Task: estimate the r²SCAN result for Ag substituting for Ru in Ru2CoAl3 (P-3m1) (1 in 12).
Answer: lattice constant a 4.160 Å, lattice constant c 5.114 Å, mean distance from the doped site to its 8 nearest neighbours 2.662 Å and change in volume per atom 0.822 %

Q: What does PBEsol+DMFT give for a neutral Mn vacancy in L12 MnPd3 (Pm-3m) (32-atom cell)?
A: The largest lasting moment of a d shell in the paramagnet is 4.152 μB and the largest instantaneous moment of a d shell is 4.228 μB.

Task: estimate the GGA-PBEsol result for V_{Ge} (q = 0) in Sr3AuIn3Ge2 (P31m) (27 atoms per supercell).
Answer: mean outward shift of the defect site's first shell of neighbours -0.008 Å and largest shift of a host atom 0.105 Å

Q: What does HLE17 give for Zn substituting for Al (next to 8 Al and 4 Rh) in Rh2Al5 (P63/mmc) (1 in 20)?
A: The density of states within about 0.4 eV of the Fermi level is 0.241 states/eV per atom.